{"compound": "vanadium aluminium carbide", "space_group": "P6₃/mmc", "system": "In_C", "method": "r²SCAN", "magnetic moment of In [μB]": 0, "relaxation volume [Å³]": 26.0, "shortest In-V distance [Å]": 2.36, "shortest In-Al distance [Å]": 3.00, "shortest In-C distance [Å]": 3.05}
{"compound": "a-Ga-Zn-O (cation ratio Ga:Zn = 2:1)", "system": "O atom (bonded to 3 Ga; 3.96 Å from the defect) at an O vacancy with one H 4.1 Å away (charge -1; as H on metal; the missing O was bonded to 2 Ga and 1 Zn; the metals nearest to the vacant site are Zn at 1.3 Å, Ga at 1.4 Å, Ga at 2.5 Å, Ga at 3.3 Å and Ga at 3.7 Å)", "method": "r²SCAN", "remark": "such values missed their lab check; a learned potential made the glass; metals trap two of the electrons; includes a lasting rearrangement of the glass", "quadrupole coupling C_Q of ¹⁷O [MHz]": 5.90, "field-gradient asymmetry η": 0.36}
{"compound": "AlCl₃ adsorbate on the Al-terminated θ-CuAl₂(001) surface carrying 2.2 hfac nm⁻²", "system": "1.83 nm² cell, hfac: hexafluoroacetylacetonate", "method": "rev-vdW-DF2", "remark": "the layer rearranges into a lower form than its reference; the search may have missed a lower arrangement of the layer", "work function change on adsorption [eV]": 0.18, "highest harmonic wavenumber of the adsorbate [cm-1]": 515}
{"compound": "hafnium disilicide", "space_group": "Cmcm", "system": "unsupported (001) film with a thickness of 0.55 nm, made, 3-layer slab", "method": "PBEsol + non-self-consistent spin-orbit coupling on rescaled r2SCAN geometries", "density of states at the Fermi level [states/(eV atom)]": 0.523}